NiPtCuGa (Pmmm) was studied in r2SCAN, where its electrons per atom (filled shells, Ga 4s) equals 1.3, its band centre from the Fermi level (filled shells, Ga 4s) equals -7.28 eV, its electrons per atom (filled shells, Ga 4p) equals 2.4 and its band centre from the Fermi level (filled shells, Ga 4p) equals -4.63 eV.
Within r2SCAN, Y2RhIr3 (R-3m) is found to have an electrons per atom (filled shells, Y 4d) of 2.1, a band centre from the Fermi level (filled shells, Y 4d) of -2.89 eV, an electrons per atom (filled shells, Rh 4d) of 8.3, a band centre from the Fermi level (filled shells, Rh 4d) of -2.75 eV, an electrons per atom (filled shells, Ir 5d) of 8.0 and a band centre from the Fermi level (filled shells, Ir 5d) of -3.00 eV.